Computed values

We ran r2SCAN+rVV10 on the reaction O-H* + O-Fe(C5H5)* → (O)2Fe* + CpH (later ligand exchange; following O-H* + FeCp2 → O-Fe(C5H5)* + CpH; the grafted Fe is bonded to one O and one OH of the surface) on amorphous SiO₂ with 4.1×10¹⁴ OH/cm² (periodic surface cell, 1.45 nm²) (remark: a structure isn't fully relaxed; one patch of a glass that a learned potential made) and found that its R(H-C) in the transition-state geometry, new bond is 1.45 angstrom, its R(Fe-O) in the transition-state geometry, new bond is 1.93 angstrom, its TS bond length of the O–H bond that is cleaved is 1.46 angstrom, its TS bond length r(Fe–C), shortest of 5 bonds broken in the reaction is 1.98 angstrom, its length of the longest of 5 scissile Fe–C bonds in the TS geometry is 2.04 angstrom and its lower bound on the imaginary frequency of the transition state is 986 1/cm.